Calculated properties

crystal, symmetry, system, method, result
Se1 Te2 Zr3, "C2/m, #12", -, rev-vdW-DF2, E_form -1.01 eV per atom
ordered K2Cd0.5Zn0.5Sn, "C2/m, #12", "C2/m ordered phase, 100% dissimilar pairs", PET-OMAD-S (machine-learned potential), cell volume per atom 35.4 Å3/atom